Simulation summary

Q: What does LDA give for ScAlO3 (space group R32) (at 8 GPa)?
A: The theoretical band gap is 4.33 eV.

Task: estimate the LDA result for Sn8SSe5Te2 (space group Pm) (on the lattice of Ge8SSe5Te2).
Answer: DOS within ~0.4 eV of E_F 0.102 states/eV per atom

Q: What does PBE give for TiSiO4 (space group Pnc2)?
A: The volume is 9.1 Å³ per atom.

Task: estimate the r²SCAN result for rock-salt HfN (space group Fm-3m) (-3% biaxial strain in the (001) plane).
Answer: DOS within ~0.2 eV of E_F 0.278 states/eV per atom, mean carrier speed at the Fermi energy 11.42 10⁵ m/s and mean biaxial stress (tension positive) -25.81 GPa

Q: What does PBE give for barium zirconium titanium oxide (Ba2ZrTiO6) (space group Fm-3m, no. 225)?
A: The energy per atom referenced to the P4/mmm structure is -10.47 meV per atom.

Q: What does vdW-DF2 give for Ge2Au2Te5 (space group P3m1)?
A: The DOS within ~0.4 eV of E_F is 0.558 states/eV per atom.

Q: What does PBEsol give for LaYO3 (lanthanum yttrium oxide) (space group P3m1, no. 156) (at 20 GPa)?
A: The relative volume change is -11.47 %.

Task: estimate the PBE result for TiWCN (space group P3, no. 143) (at 10 GPa).
Answer: a 5.086 Å, lattice parameter c 5.653 Å, density ρ 10.14 g/cm3, nearest-neighbor distance averaged over all atoms 2.026 Å, shortest center-to-vertex distance in the Ti coordination polyhedron 2.110 Å and longest center-to-vertex distance in the Ti coordination polyhedron 2.136 Å